Task: estimate the HSE06 hybrid DFT result for Mo3WO12 (Pm).
Answer: mean distance from W to its 6 nearest neighbours 1.943 Å and mean distance from Mo to its 6 nearest neighbours 1.940 Å

Task: estimate the r2SCAN meta-GGA result for HfTiNi2W2 (Imm2, No. 44).
Answer: mean distance from W to its 6 nearest neighbours 2.536 Å